Simulation summary

formula  case  theory  d_TS(C-H), breaking bond [Å]  magnitude of the TS imaginary frequency with the slab atoms held fixed [cm⁻¹]  net Bader charge on the adsorbate in the activated complex [e]  ΔZPE‡ (forward) [eV]
the reaction Ru(CH2CHCHCH2)(PhEt)* → Ru(cyclo[C(CHCH3)CHCHCHCHCH])(CH2CHCHCH2)* + H* on Ru(0001) precovered with 7.5 CO per nm²  1.59 nm² cell, PhEt: ethylbenzene  rev-vdW-DF2  1.50  841  0.22  -0.11